Computed values

HSE06 on r²SCAN+rVV10 geometries run on substrate-free HfO2 film 6 cation layers thick, cut parallel to the (100) plane of the antipolar Pbca crystal, indexed on a 10.0 × 5.2 × 5.0 Å cell, with 4 H2O taken up on each face per 26 Å² cell (remark: not checked against measurements; the bare film is only metastable; some molecules are loosely bound and turn easily; sensitive to the arrangement of H) finished: ionisation potential shift relative to the clean slab (measured from the bulk valence band maximum, averaged over the two faces) = 0.05 eV